Formula; System; Functional; Remark; Result
[Ru(C3H2O4)(H2O)4](aq) + H2O ⇌ [Ru(C3H2O4)(OH)(H2O)4]⁻(aq) + H⁺(aq); ligand, in any protonation state: malonate; PBE0-D3(BJ)/SMD//B3LYP-D4 with 12 explicit outer waters; "the same calculation in ωB97M-V/SMD missed its lab check; the method's mean absolute error on like measurements is 2.2 log units"; pK_a at 25 °C 12.0
[Ta(C2H3O2)2(OH)3](aq) + H2O ⇌ [TaO(C2H3O2)2(OH)2(H2O)]⁻(aq) + H⁺(aq); ligand, in any protonation state: acetate; LC-ωPBE-D3(BJ)/SMD//B3LYP-D4 with no outer waters and a literature proton hydration energy; "the same calculation in ωB97M-V/SMD missed its lab check; the method's mean absolute error on like measurements is 4.1 log units"; pK_a at 25 °C 6.1
loss of H⁺ and 2 H2O from [Ce(C2O4)(H2O)7]⁺ in water to give [Ce(C2O4)(OH)(H2O)4]; ligand, in any protonation state: oxalate; LC-ωPBE-D3(BJ)/SMD//B3LYP-D4 with no outer waters and a literature proton hydration energy; "the same calculation in ωB97M-V/SMD missed its lab check; the method's mean absolute error on like measurements is 4.1 log units; a structure keeps a stray imaginary mode"; pK_a at 25 °C 9.1
formation of the [As(C3H2O4)(OH)2]⁻ anion by H⁺ release from aqueous [As(C3H3O4)(OH)2]; ligand, in any protonation state: malonate; PBE0-D3(BJ)/SMD//B3LYP-D4 with no outer waters and a literature proton hydration energy; "the same calculation in ωB97M-V/SMD missed its lab check; the method's mean absolute error on like measurements is 4.1 log units"; pK_a at 25 °C 8.0
formation of the [Mn(SO4)(OH)(H2O)4]⁻ anion by H⁺ release from aqueous [Mn(SO4)(H2O)5]; ligand, in any protonation state: sulfate; r2SCAN-D4/SMD//B3LYP-D4 with 12 explicit outer waters; "the same calculation in ωB97M-V/SMD missed its lab check; the method's mean absolute error on like measurements is 2.6 log units"; pK_a at 25 °C 9.6
the aqueous equilibrium [Co(C2H4NO2)(H2O)4]²⁺ ⇌ [Co(C2H4NO2)(OH)(H2O)3]⁺ + H⁺; ligand, in any protonation state: glycinate; r2SCAN-D4/SMD//B3LYP-D4 with no outer waters and a literature proton hydration energy; "the same calculation in ωB97M-V/SMD missed its lab check; the method's mean absolute error on like measurements is 4.0 log units"; pK_a at 25 °C -0.4
the aqueous equilibrium [Sr(C4H4O6)(H2O)6] ⇌ [Sr(C4H4O6)(OH)(H2O)5]⁻ + H⁺; ligand, in any protonation state: L-tartrate; ωB97M-V/SMD//B3LYP-D4 with no outer waters and a literature proton hydration energy; "this method missed its lab check; the method's mean absolute error on like measurements is 4.1 log units"; "pK_a at 25 °C 17.5; standard Gibbs free energy change for the reaction at 25 °C 99.7 kJ mol⁻¹"